r2SCAN meta-GGA gives an added helium atom in amorphous Ru50Ta50 (average over structural realizations) (remark: not checked against measurements; a site's energy may be too low, if the glass itself settled; a learned potential made the glass) a zero-point correction to the solution energy at the most stable site (from He gas) of 0.09 eV and a zero-point correction to the activation energy of diffusion of -0.02 eV.
r2SCAN meta-GGA predicts that an added hydrogen atom in amorphous Ru80P20 (average over structural realizations) (remark: this method missed its lab check on diffusion barriers; a learned potential made the glass) has a zero-point correction to the solution energy at the most stable site (from H2 gas) of 0.03 eV, a zero-point correction to the activation energy of permeation (from H2 gas) of 0.05 eV and a zero-point correction to the activation energy of diffusion of 0.02 eV.